Task: estimate the r2SCAN result for substitutional C on the Al site ($\mathrm{C_{Al}}$) in AlN (aluminum nitride) (charge +1, C3v symmetry).
Answer: average C–N bond length over 4 bonds to the defect C 1.581 Å and net spin magnetic moment 0 μ_B